Calculated properties

We ran binary-encounter-Bethe (BEB) theory on G0W0 levels//ωB97X-D3(BJ) on gaseous LaBr2(NH2) (name: amidodibromolanthanum) (remark: not checked against measurements) and found that its total electron impact ionisation cross-section at 70 eV is 17.6 Å², its total electron impact ionisation cross-section at 100 eV is 16.5 Å², its total electron impact ionisation cross-section at 200 eV is 12.4 Å², its total electron impact ionisation cross-section at 500 eV is 6.99 Å² and its total electron impact ionisation cross-section at 1000 eV is 4.17 Å².
When gaseous Mg(OMe)2 (name: dimethoxomagnesium) is calculated with binary-encounter-Bethe (BEB) theory on G0W0 levels//ωB97X-D3(BJ) (remark: not checked against measurements), the total electron impact ionisation cross-section at 70 eV is 12.7 Å², the total electron impact ionisation cross-section at 100 eV is 12.5 Å², the total electron impact ionisation cross-section at 200 eV is 10.1 Å², the total electron impact ionisation cross-section at 500 eV is 5.98 Å² and the total electron impact ionisation cross-section at 1000 eV is 3.64 Å².
We ran binary-encounter-Bethe (BEB) theory on G0W0 levels//ωB97X-D3(BJ) on gaseous MoI5 (name: molybdenum pentaiodide) (remark: not checked against measurements) and found that its total electron impact ionisation cross-section at 70 eV is 33.7 Å², its total electron impact ionisation cross-section at 100 eV is 30.7 Å², its total electron impact ionisation cross-section at 200 eV is 22.2 Å², its total electron impact ionisation cross-section at 500 eV is 12.2 Å² and its total electron impact ionisation cross-section at 1000 eV is 7.16 Å².